At the r2SCAN+D3(BJ)-ATM level, tetragonal Al₂BiLaO₆ (P4/mmm, no. 123) shows a volume of 10.7 Å3/atom.
At the LDA level, hexagonal diamond Sn (P63/mmc) shows a frequency of the lowest Γ-point optical mode (negative values denote imaginary frequencies) of 25.66 cm^-1.
At the PET-OMat-S (machine-learned potential) level, orthorhombic NiPtCoCu (Pmmm, no. 47) ((100) in-plane biaxial strain of +1.5%) shows a volume of 12.6 Å3/atom.
According to r2SCAN, monoclinic Sc₄Y₃N₇ (C2/m, no. 12) (43% unlike-species pairs, C2/m ordering) has a volume of 12.9 Å3/atom.
According to PBEsol, Mg2CdZnO4 (Pm) (-2% biaxial strain in the (001) plane) (remark: doubtful) has an ε(0) of 8.0.
At the GLLB-SC level, a two-dimensional crystal of Sb₄SeTe₅ (isotropic in-plane strain of +1%) shows a calculated VBM–CBM gap of 0.91 eV.
At the PBEsol+D3(BJ) level, trigonal Al₂GaN₃ (P3m1, no. 156) (33% unlike-species pairs, P3m1 ordering) (remark: doubtful: it includes the strain energy of another functional's geometry) shows a ΔHf of -1.19 eV/atom.
According to GFN1-xTB (tight binding), SnSi4C5 (I-4) has a volume of 11.6 Å3/atom.
At the r2SCAN level, rhombohedral NiBiO₃ (R3c, no. 161) (remark: doubtful: it includes the strain energy of another functional's geometry) shows a ΔHf of -1.13 eV/atom.
At the PBE level, trigonal HfSi₃C₂Ge₂ (P3m1, no. 156) (lattice parameters set to PbSi₃C₂Ge₂ values) shows a calculated VBM–CBM gap of 0.00 eV.
According to PBEsol, wurtzite BAs has a K0 of 141 GPa. Experimentally, BAs (cubic, F-43m) has a bulk modulus of 148 GPa.
According to r2SCAN, tetragonal Al₂GaScP₄ (P4/mmm, no. 123) has a volume of 17.0 Å3/atom.